According to r2SCAN meta-GGA, a two-Si-backed N dangling-bond trap near Si3N4 on polar-face GaN (3.3 Å into the amorphous Si3N4 from interface 1, the Ga face, (0001), of GaN against Si3N4, total charge 0, reaction: N• + H2 → N-H + H) (remark: one path at one site in one model; not checked against measurements) has a relative energy of the initial state (zero: separated neutral dangling bond and H2 gas molecule) of 0.45 eV, a transition-state energy relative to the isolated neutral dangling bond and gas-phase H2 of 0.65 eV, an energy change from the isolated neutral dangling bond and gaseous H2 to the final state of -0.04 eV and a reaction energy at infinite separation of reactants and products of -0.04 eV.